| compound | space group | system | functional | result |
|---|---|---|---|---|
| AgInxGa1−xTe2 (x = 0.9) | I-42d | disordered solid solution | r²SCAN+rVV10 | V/N 33 Å^3/atom |
| quartz (SiO2) | P3221 | Zr(Si)–K(i) | HSE06 | complex binding energy (p-type limit, EF = Ev, isolated defects minus complex) 0.21 eV; complex binding energy (EF = Ev + Eg/2, isolated defects minus complex) 0.21 eV; complex binding energy (neutral defects, isolated defects minus complex) 1.13 eV |